Computed values

H-terminated Si(100)-(2×1) (one H per dimer atom), surface Si atom (bonded to H and 2 Si, and to C of the adsorbate; 0.1 Å above the adsorbate-free surface's top heavy atom) beside reacted EtCOOH (inserted into a surface Si-Si bond), adsorbate coverage of 0.85 per nm²
functional: HSE06 ΔSCF on r²SCAN+rVV10 geometries
remark: other products may be lower
core-level Si 2p3/2 binding energy (from the vacuum level of the adsorbate-free surface, calibrated to one measured line): 104.35 eV
core-level Si 2p3/2 binding-energy shift (relative to the substrate's own line): 0.44 eV